DFT results

With DFT-r2SCAN, we obtain for Ti$_3$Nb$_2$CN$_4$ (R-3m, No. 166) a cell volume per atom of 10.1 Å³ per atom.
With Boltzmann equation in r2SCAN+rVV10, we obtain for Al2W3(PO4)2S6 (P321) (temperature: 300) an average lattice thermal conductivity at room temperature (r2SCAN+rVV10) of 21.3 W/mK, a worst-direction phonon thermal conductivity k$_{ph}$ at room temperature (Boltzmann transport, r2SCAN) of 0.86 W/mK, a max-to-min anisotropy ratio of the phonon thermal conductivity at room temperature from r²SCAN BTE calculations of 36.77, a r2SCAN BTE mode-averaged phonon linewidth normalized by frequency at room temperature of 1.40 % and a r2SCAN BTE coherent share of κ$_{lat}$ at room temperature of 2.59 %.
With r2SCAN+D4, we obtain for Hg$_9$Sc$_2$Ge$_4$F$_{24}$ (P-1, No. 2) a theoretical density of 7.24 g/cc, an energy above the convex hull of competing phases of 6 meV atom⁻¹ and a density of states at the Fermi level of 0.05 per eV per atom.
Calculations on CsRbZnPb (Pnma, No. 62) with DFT-HSE06 yield a calculated min. direct gap of 0.55 eV, a calculated energy gap including spin-orbit interaction of 0.50 eV, a theoretical density of 4.63 g/cc and an energy above the convex hull of competing phases of 15 meV atom⁻¹.
Calculations on Fe$_3$Co$_2$Ir$_3$ (R-3m, No. 166) with DFT-r2SCAN yield a max. atomic moment of 3.30 μB, a net magnetization of 1.85 T, a magnitude of the spin polarization at the Fermi level of 69 % and an energy of the lowest non-ferromagnetic order relative to the ferromagnetic state of 76 meV per magnetic atom.
With DFT-r2SCAN, we obtain for a (101) slab of KTeO$_3$ (I4, No. 79) (remark: perhaps lowered by a distortion) a surface formation energy of 0.43 J/m2.
Calculations on bismuth monotelluride (R3m, No. 160) with r2SCAN+rVV10 yield a total magnetic moment per atom of 0.00 μB per atom.
Calculations on BaGa4Te7 (Pmn21) (temperature: 300) with Boltzmann equation in PET-MAD, on a structure that the potential relaxed and DFT didn't yield an isotropic average of the lattice thermal conductivity κ$_l$ at room temperature from MLP-based BTE calculations of 0.52 W/mK, a lattice thermal conductivity along the most conductive direction at room temperature from the Boltzmann transport equation with a machine-learned potential of 0.63 W/mK, a lattice contribution to the thermal conductivity at room temperature, minimized over direction (Boltzmann equation, ML interatomic potential) of 0.36 W/mK, a MLIP-based Boltzmann-transport lattice thermal conductivity anisotropy (highest/lowest direction) at room temperature of 1.77, a MLIP-BTE average κ$_{lat}$ at room temperature with no isotope scattering of 0.53 W/mK and an average phonon linewidth-to-frequency ratio at room temperature from the Boltzmann transport equation with a machine-learned interatomic potential of 2.45 %.
With DFT-r2SCAN, we obtain for ZnGa$_2$GeAs$_4$ (I-42m, No. 121) a cell volume per atom of 22.6 Å³ per atom.
Calculations on Ni2AsSe (P-6m2) with r2SCAN+rVV10 yield a total magnetic moment per atom of 0.00 μB per atom.
With phonons at Γ and the response to a field (r2SCAN+rVV10), we obtain for InAsSe (Pnma) a static permittivity entered in the AMSET transport calculation of 12.5 and an effective PO phonon energy ħω_PO of 22 meV.
Calculations on LiGa2SnSb (R3m) with r2SCAN+rVV10 yield an E$_{form}$ of -0.22 eV/atom.
With Boltzmann equation in PET-MAD, on a structure that the potential relaxed and DFT didn't, we obtain for Tl2TiSi3O9 (P63/m) (temperature: 300) an isotropic average of the lattice thermal conductivity κ$_l$ at room temperature from MLP-based BTE calculations of 1.32 W/mK, a lattice thermal conductivity along the most conductive direction at room temperature from the Boltzmann transport equation with a machine-learned potential of 1.69 W/mK, a lattice contribution to the thermal conductivity at room temperature, minimized over direction (Boltzmann equation, ML interatomic potential) of 1.13 W/mK, a MLIP-based Boltzmann-transport lattice thermal conductivity anisotropy (highest/lowest direction) at room temperature of 1.50, a MLIP-BTE average κ$_{lat}$ at room temperature with no isotope scattering of 1.34 W/mK and an average phonon linewidth-to-frequency ratio at room temperature from the Boltzmann transport equation with a machine-learned interatomic potential of 4.68 %.
Calculations on NiTi2O5 (C2/c) with r2SCAN+U yield a cell volume per atom of 10.5 Å³ per atom.
Calculations on the (116) surface of TaBeB (I-4m2) with DFT-r2SCAN yield a surface formation energy of 3.43 J/m2.
With HSE06+D3, we obtain for digallium pentatelluride (I4/m, No. 87) a cell volume per atom of 28.9 Å³ per atom.
With r2SCAN+rVV10, we obtain for Ir$_3$Ge$_2$Te (P2$_1$2$_1$2$_1$, No. 19) (NSP calculation) an E$_{form}$ of -0.20 eV/atom.
Calculations on the (10-11) surface of BiIn2GaO5 (P-6m2) with DFT-r2SCAN yield a surface formation energy of 1.00 J/m2.
With DFT-PBEsol, we obtain for rock salt lanthanum monotelluride (Fm-3m, No. 225) (wavelength: 633, thickness: 10) a CIELAB b* of 2, a CIELAB chroma of 13, a solar absorption efficiency of a flat surface of 54 %, a visible light transmission (VLT) at 10 nm film thickness of 68 %, a spectral width of the hyperbolic region of 0.00 eV and a polarization-dependent reflectance difference (633 nm) of 0 points.
Calculations on LiLaAlSbO$_6$ (P312, No. 149) with DFT-r2SCAN yield a cell volume per atom of 11.7 Å³ per atom.
Calculations on DyCuZnSi2 (I-4m2) with DFT-r2SCAN (remark: 4f moments left out) yield a total magnetic moment per atom of 0.00 μB per atom.
Calculations on SrNiH3 (Cmcm) with DFT-r2SCAN yield an E$_{form}$ of -0.47 eV/atom.
With r2SCANh, we obtain for ordered Ga$_{0.5}$Al$_{0.5}$GeSi$_2$Te (R3m, No. 160) a cell volume per atom of 25.0 Å³ per atom.
Calculations on AlSnF$_5$ (C2/m, No. 12) with TASK yield a calculated E$_g$,dir^TASK − E$_g$,fund^TASK of 0.06 eV.